Computed values

Q: What does r2SCAN give for Sc at the Σ7(321)[-111] symmetric tilt GB in bcc Mo (taking the place of molybdenum atoms, 2.69 solute atoms per square nanometre) (remark: the solute changed the boundary's structure)?
A: The nearest-neighbor Sc-Mo distance (shortest) is 2.73 Å, the net Bader charge of the Sc solute atom is 1.43 e and the normal expansion relative to the clean grain boundary is 0.05 Å.